Computed values

## tetragonal lanthanum vanadate in I4$_{1}$/amd, #141
AMSET without the carriers' screening of phonons (r2SCAN's bands fitted to HSE06's, with spin-orbit coupling) results
electron mobility at 900 K (AMSET): 2 cm²/(V s)
AMSET-calculated power factor (PF) at 900 K, maximised over electron concentration: 2.0 μW/(cm K²)
S (AMSET, n$_{e}$ = 10¹⁹ cm⁻³, T = 900 K): -441 μV/K
maximum n-type thermoelectric figure of merit at 900 K for an assumed κ$_{L}$: 0.16
AMSET-calculated n-type mobility at 900 K along the axis with the second-highest mobility: 1 cm²/(V s)
electron POP scattering rate at 900 K (undoped crystal): 843.0 per ps

## cubic Ca$_{6}$Sn$_{2}$NF in Fm-3m, #225
r2SCAN results
max. principal κ$_{L}$ (300 K, BTE, r2SCAN): 3.48 W m-1 K-1

## o-triiron boride, (111)-oriented surface
r2SCAN results
vacuum work function: 4.03 eV

## Mg2CdZn2Te5 in C2
r2SCAN results
B$_{0}$: 42 GPa

## orthorhombic Cs$_{2}$CoSiO$_{4}$ in Cmc2$_{1}$, #36
HSE06, on the structure from r2SCAN+U results
ε$_{∞}$: 2.88

## diamond cubic silicon, temperature: 600
Boltzmann equation in r2SCAN results
mean κ$_{lat}$ at T = 600 K obtained by solving the phonon Boltzmann equation with r2SCAN force constants: 67.38 W m-1 K-1
smallest eigenvalue of the κ$_{L}$ tensor at 600 K (r2SCAN-BTE): 67.38 W m-1 K-1
max-to-min anisotropy ratio of the phonon thermal conductivity at 600 K from r²SCAN BTE calculations: 1.00
r2SCAN Boltzmann-equation mean phonon linewidth relative to frequency at 600 K: 0.69 %

## inverse spinel nickel gallate in Imma, #74
r2SCAN+U results
density: 6.16 g cm⁻³
energy relative to the most stable decomposition products: 6 meV atom⁻¹

## monoclinic Zr$_{4}$Ga$_{2}$S in C2/m, #12
r2SCAN results
formation energy: -0.95 eV per atom